According to r²SCAN, O-deficient site (V_O) with added H close to the a-HfO2/a-In3GaZn2O8 interface (2.9 Å into the a-In3GaZn2O8 from interface 1) (remark: one site in one model; shallow levels aren't counted; the passivant doesn't stay bonded at the defect; includes a wider rearrangement of the stack; its depth differs with its charge) has a q for E_VBM ≤ EF ≤ E_CBM in a-In3GaZn2O8 of 3 e. At the HSE level, near-interface oxygen vacancy in a-Al2O3/a-In3GaZn2O8 (0.6 Å into the a-In3GaZn2O8 from interface 2) (remark: one site in one model; shallow levels aren't counted; a lower structure may be missing) shows a q for E_VBM ≤ EF ≤ E_CBM in a-In3GaZn2O8 of 2 e.